1. Ru(0001) surface with a (2×2) overlayer of O in hcp hollows at 0.25 ML coverage, band of the skeletal bend at C bonded to two C and three Ru (one mode per cell) at the reacting site after the step RuCp2 → C10H9Ru* + H* (RuCp2 dissociates at a C-H bond of a ring), 1.0 nm² cell: rev-vdW-DF2 (remark: such values missed their lab check in r2SCAN+rVV10; the product may have lower forms) harmonic vibrational frequency 537 cm^-1
2. zinc-blende InP, complex of N replacing P and a P vacancy defect, charge +1, C1 symmetry, local vibrational mode: the highest of 3, mainly a stretch of In-N: r2SCAN (remark: the structure may be metastable in r2SCAN) harmonic frequency 487 cm^-1, vibrational wavenumber in the harmonic approximation using a cell with 64 sites and a single k point 496 cm^-1, localised-mode wavenumber in the harmonic approximation for ¹⁵N rather than ¹⁴N on the defect's N site 472 cm^-1
3. zinc-blende GaAs, complex of Si replacing As and an As vacancy defect, charge +2, Cs symmetry, local vibrational mode: the 2nd highest of 3: HSE06 at r2SCAN's lattice vibrational wavenumber in the harmonic approximation using a cell with 64 sites and a single k point 408 cm^-1
4. α-cristobalite SiO₂(101) slab bearing 4.9 single silanols (≡Si-OH) per square nanometer of surface, band of the B-O stretch of O bonded to B and Si (one mode per cell) at the reacting site after the step O-SiMe3* + BCl3 → O-BCl2* + SiMe3Cl (earlier: SiMe3(NMe2) binds at O-H and loses NMe2 as HNMe2), 1.6 nm² cell: rev-vdW-DF2 (remark: such values missed their lab check in r2SCAN+rVV10; the product may have lower forms) harmonic vibrational frequency 1387 cm^-1
5. wurtzite AlN [P6₃mc, #186], complex of Sc replacing Al and a native N interstitial, charge +1, Cs symmetry, local vibrational mode: the only one, mainly a stretch of N-N: PBEsol at r2SCAN's lattice harmonic frequency 1556 cm^-1
6. amorphous InGaZnO₄ with 6.9 OH/nm², band of the O-Zn stretch of Zn bonded to two O (mixed with the In-O stretch of O bonded to Ga, In and Zn; one mode per cell) at the reacting site after the step O-H* + O-ZnEt* → (O)2Zn* + C2H6 (earlier: ZnEt2 binds at O-H and loses Et as C2H6), 1.2 nm² cell: rev-vdW-DF2 (remark: such values missed their lab check in r2SCAN+rVV10; one small patch, and a learned potential made the glass; the product may have lower forms) harmonic vibrational frequency 694 cm^-1
7. diamond-cubic Ge [Fd3̄m, #227], complex of a substitutional Al dopant and the H interstitial, at the measured lattice, charge 0, Cs symmetry, local vibrational mode: the highest of 5, an asymmetric Ge-H-Al stretch: HSE06 (remark: the cell may be too small; rough, as the stretch pulls hard on its neighbours) vibrational wavenumber in the harmonic approximation using a cell with 64 sites and a single k point 2044 cm^-1
8. Si₃N₄(0001) (β phase, clean surface), band of the antisymmetric Si-N stretch of N bonded to three Si (mixed with the skeletal bend at Si bonded to three C and N; the higher in wavenumber of 2 such; one mode per cell) at the reacting site after the step SiMe3(NMe2) → SiMe3* + NMe2*, 1.5 nm² cell: PBEsol (remark: such values missed their lab check in r2SCAN+rVV10; the product may have lower forms) harmonic vibrational frequency 902 cm^-1
9. adsorbate-free Mo(110), band of the scissor of CH2 bonded to C and three Mo (one mode per cell) at the reacting site before the step Et* → CH2=CH2* + H* (earlier: Et is adsorbed alone), 1.1 nm² cell: PBEsol (remark: such values missed their lab check in r2SCAN+rVV10) harmonic vibrational frequency 1253 cm^-1
10. hydroxylated α-Al₂O₃(0001) slab bearing 15.3 bridging OH per square nanometer of surface, band of the O-H stretch of hydrogen-bonded OH bonded to two Al (the higher in wavenumber of 2 such; one mode per cell) at the reacting site after the step O-H* + (O)2MoF4* → (O)3MoF3* + HF (earlier: MoF6 binds at O-H and loses F as HF, then the grafted group loses F as HF to another O-H), 1.4 nm² cell: r2SCAN+rVV10 (remark: such values missed their lab check in r2SCAN+rVV10; the product may have lower forms) harmonic vibrational frequency 3604 cm^-1, harmonic frequency with H replaced by D 2624 cm^-1
11. hydroxylated m-HfO₂(1̄11) (2.3 terminal OH and 2.3 μ-OH per nm²), band of the bend of OH bonded to Hf (one mode per cell) at the reacting site before the step O-H* + O-MoO2Cl* → (O)2MoO2* + HCl (earlier: MoO2Cl2 binds at O-H and loses Cl as HCl), 1.3 nm² cell: r2SCAN+rVV10 (remark: such values missed their lab check in r2SCAN+rVV10; other bonds also changed, which the equation doesn't show) harmonic vibrational frequency 674 cm^-1
12. wurtzite GaN [P63mc], Si on Ga's site next to Zn on Ga's site, charge 0, C1 symmetry, local vibrational mode: the 3rd highest of 8, mainly a stretch of N-Si: PBEsol at r2SCAN's lattice (remark: may lie within the host's longitudinal optical band) harmonic frequency 747 cm^-1
13. adsorbate-free Cu(100), band of the symmetric Si-C stretch of CH3 bonded to Si (one mode per cell) at the reacting site after the step SiMe3(NMe2) → SiMe3* + NMe2*, 1.0 nm² cell: rev-vdW-DF2 (remark: such values missed their lab check in r2SCAN+rVV10; the product may have lower forms) harmonic vibrational frequency 585 cm^-1
14. monoclinic ZrO₂ [P2₁/c, #14], complex of Si replacing Zr and Si replacing Zr, charge 0, C1 symmetry, local vibrational mode: the highest of 3: r2SCAN (remark: its lab check passed, but had no case like this) harmonic frequency 907 cm^-1, vibrational wavenumber in the harmonic approximation using a cell with 72 sites and a single k point 920 cm^-1, harmonic LVM frequency (²⁸Si → ³⁰Si at both defect Si atoms) 894 cm^-1
15. Si0.5Ge0.5(100)-(2×1), with one H on each dimer atom, band of the bend of GeH bonded to Ge and two Si (2 modes per cell) at the reacting site after the step Si-H* + Hf(NEtMe)4 → Si-Hf(NEtMe)3* + HNEtMe, 1.2 nm² cell: r2SCAN+rVV10 (remark: one random arrangement of the alloy; the product may have lower forms) intensity-weighted average harmonic wavenumber 566 cm^-1, harmonic frequency with H replaced by D 403 cm^-1
16. adsorbate-free Ir(111), band of the C-O stretch of CO bonded to three Ir (one mode per cell) at the reacting site after the step CoCp(CO)2 → Co(C5H5)(CO)* + CO*, 1.0 nm² cell: PBEsol (remark: such values missed their lab check in r2SCAN+rVV10; the product may have lower forms) harmonic vibrational frequency 1699 cm^-1
17. adsorbate-free Rh(111), band of the C-C stretch of CH bonded to two C and Ru (the lower in wavenumber of 2 such; one mode per cell) at the reacting site after the step RuCp2 → Ru(C5H5)* + C5H5*, 1.0 nm² cell: rev-vdW-DF2 (remark: such values missed their lab check in r2SCAN+rVV10; the product may have lower forms) harmonic vibrational frequency 1102 cm^-1
18. cubic Y2O3 [Ia-3], interstitial O, charge +2, C1 symmetry, local vibrational mode: the highest of 2: HSE06 at r2SCAN's lattice (remark: its lab check passed, but had no case like this) harmonic frequency 969 cm^-1
19. otherwise H-saturated Si(110) surface, band of the Si-H stretch of SiH bonded to Ge and two Si (one mode per cell) beside the reacting site before the step AsH3(g) → AsH2* + H* (at two bonded surface atoms (bare Ge and bare Ge)), 1.3 nm² cell: r2SCAN+rVV10 harmonic vibrational frequency 2129 cm^-1, 0→1 transition wavenumber (Morse oscillator estimate) 2048 cm^-1, harmonic frequency with H replaced by D 1531 cm^-1
20. A-type La₂O₃, complex of the H interstitial and the H interstitial, charge 0, C2h symmetry, local vibrational mode: the 4th highest of 4, a hindered rotation of H2, far from harmonic: r2SCAN harmonic frequency 685 cm^-1
21. zinc-blende GaSb [F-43m], Be on Ga's site next to interstitial H, charge 0, C3v symmetry, local vibrational mode: the highest of 4, mainly a stretch of Sb-H: r2SCAN (remark: rough, as the stretch pulls hard on its neighbours) harmonic frequency 1825 cm^-1, vibrational wavenumber in the harmonic approximation using a cell with 64 sites and a single k point 1736 cm^-1, wavenumber ν̃ in the harmonic approximation for ²H on the defect's H site 1295 cm^-1
22. CuAu-type InGaAs₂, complex of Sn replacing In and the H interstitial, In and Ga in alternate (001) planes (the real alloy is mostly random), charge 0, Cs symmetry, local vibrational mode: the 3rd highest of 3, a bend or wag of H across its bond to Sn: HSE06 at r2SCAN's lattice vibrational wavenumber in the harmonic approximation using a cell with 64 sites and a single k point 672 cm^-1
23. diamond (C), complex of a substitutional Mg dopant and the H interstitial, charge 0, Cs symmetry, local vibrational mode: the 2nd highest of 2, a bend or wag of H across its bond to C: RPBE at r2SCAN's lattice (remark: may depend on the cell's size and k-points) harmonic frequency 1613 cm^-1
24. tungstenite (WS₂) [P6₃/mmc, #194], N replacing S, 2H polytype, at the measured lattice, charge 0, C3v symmetry, local vibrational mode: the 2nd highest of 3, 2-fold degenerate: r2SCAN harmonic frequency 595 cm^-1, harmonic vibrational wavenumber (fewer displacements, as in the comparison of functionals) 599 cm^-1, localised-mode wavenumber in the harmonic approximation for ¹⁵N rather than ¹⁴N on the defect's N site 575 cm^-1
25. adsorbate-free Al(111), band of the rock of CH3 bonded to N (the 2nd highest in wavenumber of 3 such; one mode per cell) at the reacting site before the step SiMe3* → SiMe2* + Me* (earlier: SiMe3(NMe2) dissociates at its bond to NMe2), 1.1 nm² cell: r2SCAN+rVV10 (remark: such values missed their lab check in r2SCAN+rVV10) harmonic vibrational frequency 1155 cm^-1, harmonic frequency with H replaced by D 938 cm^-1